First-principles data

formula, case, method, remark, result
a-Al2O3 (7.2 OH/nm²), "MoO2Cl2 adsorbed on a full inhibitor layer of (dimethylamino)dimethyl(octyl)silane (bound by SiMe2(nOct)(NMe2) + H* → SiC10H23* + C2H7N; 2.7 per nm²), less one molecule per cell,, in-plane cell area 1.11 nm²", r2SCAN+rVV10, it binds more strongly between the inhibitors; one patch of a glass that a learned potential made; the slab has a lower form, minimum interatomic distance between Mo of the adsorbed molecule and H of the inhibitor layer 3.02 Å; height of the precursor Mo atom above the topmost heavy atom of the undisturbed layer -0.9 Å; q_Bader of the adsorbed molecule -0.02 e
bare W(110) slab, "reaction MoCl5 → MoCl4* + Cl* at a full inhibitor layer of phenylphosphonic acid (bound by PhPO3H2 → PC6H6O3* + ½ H2; 2.0 per nm²), less one molecule per cell,, surface cell area 1.48 nm², p = 10 Pa", transition-state theory on r2SCAN+rVV10, "not checked against measurements; from a constrained structure, not a true saddle; other bonds change too; the product can fall back, so it assumes a further step that takes 1 s; with estimated vibrations", "log10 of net reaction events per site per second at 250 °C, disregarding competing reactions 2.4; log10 of net reaction events per site per second at 400 °C, disregarding competing reactions 2.1; log10 of net reaction events per site per second at 550 °C, disregarding competing reactions 1.9"
(2×1)-O/Mo(110) with 1/2 ML of O at 3-fold sites, "reaction HfCp(NMe2)3 → C11H22HfN3* + H* (by C-H scission, on the surface's metal atoms; HfCp(NMe2)3 = (cyclopentadienyl)tris(dimethylamido)hafnium), in-plane cell area 1.12 nm²", rev-vdW-DF2//r2SCAN+rVV10, r2SCAN+rVV10 missed its lab check on barriers; a lower path may exist; other bonds change too, E_TS relative to the separated reactants -0.81 eV
α-cristobalite SiO2(101) surface with 4.9 OCH3 groups per nm², "reaction RuO4 → RuO4* (with its Ru=O added across a bond of the surface's Si, which opens), in-plane cell area 1.63 nm²", rev-vdW-DF2//r2SCAN+rVV10, r2SCAN+rVV10 missed its lab check on barriers, activation energy from the adsorbed state 1.96 eV; E_TS relative to the separated reactants 1.62 eV
clean TiN(100) surface, "H2 adsorbed on a full inhibitor layer of butyltrihydroxysilane (bound by Si(nBu)(OH)3 → SiC4H11O3* + ½ H2; 5.6 per nm²), in-plane cell area 1.78 nm²", rev-vdW-DF2//r2SCAN+rVV10, r2SCAN+rVV10 missed its lab check on layers' densities and losses, "energy of molecular adsorption, with negative values meaning bound -0.05 eV"
bare Ru(0001) slab, "reaction Ru(tmm)(CO)3 → Ru(tmm)(CO)2* + CO* (Ru(tmm)(CO)3 = tricarbonyl(trimethylenemethane)ruthenium) at a full inhibitor layer of 1-hexene (bound by BuCHCH2 → C6H11* + ½ H2; 4.4 per nm²), in-plane cell area 1.57 nm²", rev-vdW-DF2//r2SCAN+rVV10, "not checked against measurements; the inhibitors move aside, over an unknown barrier", energy change of reaction from isolated reactants to adsorbed products 0.18 eV
a-HfO2 (6.7 OH/nm²), "reaction O-H* + Hf(NMe2)4 → O-Hf(NMe2)3* + HNMe2 (Hf(NMe2)4 = tetrakis(dimethylamido)hafnium) at a full inhibitor layer of butyl(dimethylamino)dimethylsilane (bound by SiMe2(nBu)(NMe2) + H* → SiC6H15* + C2H7N; 2.5 per nm²), in-plane cell area 1.19 nm²", r2SCAN+rVV10, "a surface atom is drawn up, over an unknown barrier; an unconfirmed saddle; one patch of a glass that a learned potential made", "q_B(reacting O, TS) from Bader charge analysis -1.34 e; q_B(reacting H, TS) from Bader charge analysis 0.54 e; q_B(reacting Hf, TS) from Bader charge analysis 2.46 e; q_B(reacting N, TS) from Bader charge analysis -1.25 e"
"Si(110), with one H on each top Si atom", "reaction Ru(tmm)(CO)3 → Ru(tmm)(CO)2* + CO (Ru(tmm)(CO)3 = tricarbonyl(trimethylenemethane)ruthenium), 1.25 nm² cell, gas at 10 Pa", transition-state theory on rev-vdW-DF2//r2SCAN+rVV10, not checked against measurements, "lg(k_des/s⁻¹) for gaseous product desorption, T = 250 °C 13.0"
bare Cu(111) slab, "bis(acetylacetonato)dicarbonylruthenium adsorbed on a full inhibitor layer of butanethiol (bound by BuSH → C4H9S* + ½ H2; 6.1 per nm²), in-plane cell area 1.48 nm²", transition-state theory on optB88-vdW//r2SCAN+rVV10, not checked against measurements; with estimated vibrations, decadic logarithm of the molecular desorption rate constant in s⁻¹ at 150 °C 12.6
bare TiN(100) versus amorphous SiO2 with 4.1 OH per nm², "initial uptake of bis(acetylacetonato)dicarbonylruthenium with no inhibitor, precursor at 10 Pa", transition-state theory on r2SCAN+rVV10 (no better than guessing on published processes), "this method missed its lab check on sticking probabilities; first steps on ideal surfaces, not a film's selectivity; one patch of a glass that a learned potential made; the slab has a lower form; this approach missed its lab check on selectivity; uptake on SiO2 is rough; uptake on TiN(100) may be too high", "lg of the uptake rate on TiN(100) relative to that on SiO2, at 250 °C 11.9; lg of the uptake rate on TiN(100) relative to that on SiO2, at 350 °C 10.4"
"native cobalt oxide, modelled as wurtzite CoO(0001) with 5.7 bridging OH/nm²", "reaction O-H* + Mo(cht)(CO)3 → O-Mo(CO)3(cht·H)* (Mo(cht)(CO)3 = tricarbonyl(cycloheptatriene)molybdenum), surface cell area 1.40 nm², p = 10 Pa", transition-state theory on rev-vdW-DF2//r2SCAN+rVV10, this method missed its lab check on sticking probabilities; includes a rearrangement of the surface; the adsorbed molecule has a nearly broken bond; this method nearly closes the oxide's gap; with estimated vibrations, "common logarithm of the forward reaction rate coefficient (per second, from the adsorbed state) at 250 °C -0.8"
(0001)-oriented hexagonal La2O3 with a hydroxyl-terminated surface carrying 10.0 OH sites per nm², "reaction Ru(tmm)(CO)3 → RuC7H6O3* (in which the surface's O-H bond parts; Ru(tmm)(CO)3 = tricarbonyl(trimethylenemethane)ruthenium) at a full inhibitor layer of aniline (bound by aniline + OH* → C6H6N* + H2O; 3.3 per nm²), less one molecule per cell,, in-plane cell area 1.20 nm²", HSE06-D3(BJ)//r2SCAN+rVV10, "not checked against measurements; other bonds change too; the slab has a lower form; the surface has many forms, and lower ones may exist", energy change of reaction from isolated reactants to adsorbed products -0.85 eV
"bare TaN(100) (cubic, distorted)", "reaction Ru(chd)(CO)3 → Ru(chd)(CO)2* + CO* (Ru(chd)(CO)3 = tricarbonyl(1,3-cyclohexadiene)ruthenium), in-plane cell area 1.54 nm²", r2SCAN+rVV10, this method missed its lab check on barriers; a structure isn't fully relaxed; the ideal slab's distortion is peculiar to this cell; the saddle may be that of another motion, activation energy from the adsorbed state 0.70 eV; E_TS relative to the separated reactants -2.59 eV
"β-Si3N4(0001) with 6.0 OH and 6.0 NH per nm², carrying the product of O-H* + RuCp2 → O-Ru(C5H5)* + CpH", "H2 adsorbed, surface cell area 1.50 nm², p = 10 Pa", transition-state theory on ωB97M-V//r2SCAN+rVV10, not checked against measurements; the slab has a lower form, "log10 of the equilibrium fractional coverage by the intact molecule at 250 °C, ignoring reactions -5.6"
4H-SiC(0001) slab with every top-layer silicon atom terminated by one OH group, "tetrakis(tert-butoxo)hafnium adsorbed, in-plane cell area 1.80 nm²", rev-vdW-DF2//r2SCAN+rVV10, not checked against measurements; on the hexagonally stacked one of this polytype's two terraces, "energy of molecular adsorption, with negative values meaning bound -0.72 eV"
"germanium (100) surface, 2×1 dimer reconstruction, with one hydrogen atom on each dimer atom", "reaction PH2(tBu) → PH(tBu)* + H* (PH2(tBu) = (tert-butyl)phosphine), surface cell area 1.28 nm², p = 10 Pa", transition-state theory on r2SCAN+rVV10, this method missed its lab check on sticking probabilities, "Arrhenius activation energy at 250 °C, relative to the adsorbed state 1.04 eV; log10 A (s⁻¹), reaction from the adsorbed state, 250 °C 11.9; common logarithm of the forward reaction rate coefficient (per second, from the adsorbed state) at 250 °C 1.9; log10 of the backward rate constant (s⁻¹) at 250 °C 2.7; lg(r_f / s⁻¹) per site, reverse reaction excluded, T = 250 °C -7.6"